Task: estimate the PBEsol result for Sr<sub>3</sub>S<sub>2</sub>Se (space group P-3m1, trigonal) (remark: without LO-TO splitting).
Answer: highest optical phonon frequency at Γ 254 1/cm

Q: What does PET-OMAD-S (machine-learned potential) give for In<sub>3</sub>BP<sub>4</sub> (space group Pmm2, orthorhombic)?
A: The bulk modulus K is 76 GPa.

Task: estimate the r²SCAN+rVV10 result for VWSe<sub>2</sub>Te<sub>2</sub> (space group P3m1, trigonal) (in the TaWSe<sub>2</sub>Te<sub>2</sub> lattice).
Answer: frequency of the lowest Γ-point optical mode (negative values denote imaginary frequencies) 19.53 1/cm

Q: What does PBEsol give for ZrTa<sub>5</sub>Pt<sub>2</sub> intermetallic (space group P-4m2, tetragonal) (in the TiTa<sub>5</sub>Pt<sub>2</sub> lattice)?
A: The mean density of states in a window of roughly ±0.2 eV centred on E<sub>F</sub> is 0.699 states/eV per atom.

Task: estimate the r2SCAN result for potassium thallium indium chloride (K<sub>2</sub>Tl<sub>3</sub>InCl<sub>6</sub>) (space group C2, monoclinic) (remark: doubtful).
Answer: average electron effective mass 0.55 mₑ

Q: What does rev-vdW-DF2 give for Mg<sub>2</sub>Al<sub>2</sub>Se<sub>3</sub>Te<sub>2</sub> (space group P-3m1, trigonal)?
A: The ΔE<sub>f</sub> is -0.9 eV per atom.

Task: estimate the PBEsol result for cesium gold chloride (Cs<sub>2</sub>AuCl) (space group Cmcm, orthorhombic) (+2.4% (001) biaxial strain).
Answer: ΔE vs. the undeformed cell 3.226 meV/atom and mean in-plane stress (negative in compression) 0.523 GPa

Task: estimate the HISS result for gallium tin selenide (GaSnSe<sub>3</sub>) (space group P-31m, trigonal) (+1.5% (0001) biaxial strain).
Answer: calculated VBM–CBM gap 0.6 eV

Task: estimate the r²SCAN+D3(BJ) result for barium strontium calcium telluride (Ba<sub>2</sub>SrCaTe<sub>4</sub>) (space group I4/mmm, tetragonal).
Answer: ⟨ε<sub>∞</sub>⟩ 5.532, direction-averaged n(0) 2.352 and Δn (n<sub>e</sub> − n<sub>o</sub>) 0.000

Q: What does PET-OMat-S (machine-learned potential) give for InGa<sub>5</sub>PBi<sub>5</sub> (space group Pmm2, orthorhombic)?
A: The Hill shear modulus is 18.90 GPa, the polycrystalline Young's modulus (Hill) is 48.39 GPa, the Poisson's ratio ν<sub>H</sub> in the Hill approximation is 0.280, the isotropic aggregate V<sub>P</sub> is 3.065 km s⁻¹, the polycrystalline transverse sound velocity is 1.695 km s⁻¹ and the Debye temperature (elastic) is 176.4 K.

Q: What does r2SCAN give for indium aluminum nitride (In<sub>5</sub>Al<sub>3</sub>N<sub>8</sub>) (space group Cm, monoclinic)?
A: The average volume per atom is 13 Å³ per atom.

Q: What does r2SCAN give for TiWPtAl3 (space group Amm2)?
A: The longest center-to-vertex distance in the W coordination polyhedron is 3.002 angstrom.

Q: What does PBEsol give for Zr2VAl3 (space group R-3m) (-1.2% uniaxial strain along [0001]) (remark: without LO-TO splitting)?
A: The highest optical phonon frequency at Γ is 466 1/cm.

Task: estimate the r²SCAN-L result for hafnium indium nitride (Hf<sub>2</sub>InN) (space group R3m, rhombohedral).
Answer: average volume per atom 17 Å³ per atom

Task: estimate the HSE06 result for MgCd3Se4 (space group C2/m).
Answer: calculated VBM–CBM gap 0.6 eV

Q: What does PBEsol give for Mg<sub>5</sub>SSe<sub>4</sub> (space group Immm, orthorhombic) (at 2 GPa)?
A: The average volume per atom is 19 Å³ per atom.

Task: estimate the CHGNet 0.3.0 (machine-learned potential) result for Al<sub>3</sub>InN<sub>2</sub>PAs (space group P1, triclinic).
Answer: highest phonon frequency at q = 0 for the cell used in the calculation 421.4 1/cm and excess enthalpy over a mechanical mixture of I-4 In<sub>4</sub>N<sub>2</sub>PAs and I-4 Al<sub>4</sub>N<sub>2</sub>PAs -36.96 meV/atom

Q: What does r2SCAN give for LiTiRhPb intermetallic (space group F-43m, cubic) (at 5 GPa) (remark: without LO-TO splitting)?
A: The highest optical phonon frequency at Γ is 399 1/cm.

Task: estimate the LDA result for LaNi<sub>3</sub>Cu<sub>2</sub> intermetallic (space group P6/mmm, hexagonal) (+1.2% (0001) biaxial strain).
Answer: mean density of states in a window of roughly ±0.2 eV centred on E<sub>F</sub> 0.563 states/eV per atom

Task: estimate the PET-OMAD-S (machine-learned potential) result for Ta<sub>5</sub>NbRu<sub>2</sub> intermetallic (space group I4/mmm, tetragonal).
Answer: average volume per atom 16 Å³ per atom

Task: estimate the HSE06 result for Mg3ZnGe8 (space group R-3m).
Answer: mean density of states in a window of roughly ±0.4 eV centred on E<sub>F</sub> 0.194 states/eV per atom

Q: What does MACE-MPA-0 (machine-learned potential) give for LaTiNi2 (space group Amm2) (remark: doubtful: it relaxed to a cell whose proportions differ from the given one's by over 8%)?
A: The frequency of the lowest Γ-point optical mode (negative values denote imaginary frequencies) is 68.92 1/cm.

Q: What does PBEsol give for CaTi<sub>2</sub>Ir<sub>3</sub> intermetallic (space group P4/mmm, tetragonal)?
A: The elastic constant C<sub>33</sub> is 274.7 GPa, the elastic constant C<sub>44</sub> is 65.90 GPa, the Poisson's ratio ν<sub>H</sub> in the Hill approximation is 0.291, the isotropic aggregate V<sub>P</sub> is 4.620 km s⁻¹, the polycrystalline transverse sound velocity is 2.510 km s⁻¹ and the Debye temperature (elastic) is 329.6 K.

Q: What does PBEsol give for Ni<sub>2</sub>CuAl intermetallic (space group I4/mmm, tetragonal) (-0.5% (001) biaxial strain) (remark: without LO-TO splitting)?
A: The highest optical phonon frequency at Γ is 336 1/cm.

Q: What does PBEsol give for D03 Cu<sub>3</sub>Al (+0.75% [111] uniaxial strain)?
A: The frequency of the lowest Γ-point optical mode (negative values denote imaginary frequencies) is 155.6 1/cm.

Q: What does r2SCAN give for CaMgPH (space group R-3m, rhombohedral) (+1% (11-20) biaxial strain)?
A: The average volume per atom is 19 Å³ per atom.

Task: estimate the PBEsol result for Pd7Cd (space group Fm-3m) (-1.2% uniaxial strain along [110]).
Answer: mean density of states in a window of roughly ±0.2 eV centred on E<sub>F</sub> 1.438 states/eV per atom, ΔE vs. the undeformed cell 1.107 meV/atom and axial stress under uniaxial loading (tensile positive) -2.080 GPa

Task: estimate the TPSS result for ZrSn<sub>3</sub>S<sub>7</sub>Se (space group P3m1, trigonal) (remark: doubtful: it includes the strain energy of another functional's geometry).
Answer: ΔE<sub>f</sub> -0.7 eV per atom

Task: estimate the PBEsol result for Hf2MoPt (space group Fm-3m).
Answer: EPC constant λ 0.137 and electronic mean free path at T = 300 K 18.95 nm

Task: estimate the PBEsol result for CrVO4-type InPO4 (space group Cmcm) (remark: without LO-TO splitting).
Answer: highest optical phonon frequency at Γ 1127 1/cm

Task: estimate the r2SCAN result for Mo<sub>2</sub>RuAl intermetallic (space group Immm, orthorhombic).
Answer: EPC constant λ 0.374 and electronic mean free path at T = 300 K 9.797 nm

Task: estimate the PBEsol+DMFT result for Sr<sub>2</sub>Cr<sub>3</sub>As<sub>2</sub>O<sub>2</sub> (space group I-4m2, tetragonal).
Answer: maximum long-time d-shell magnetic moment in the paramagnetic phase 3.664 Bohr magnetons and largest instantaneous d-shell magnetic moment 3.855 Bohr magnetons